Computed values

Q: What does LAK give for IrRhZnAl in F-43m (-2.4% biaxial strain in the (110) plane)?
A: The electronic density of states near the Fermi level (within about 0.2 eV) is 0.224 states/eV per atom and the mean Fermi velocity ⟨vF⟩ is 10.09 10⁵ m/s.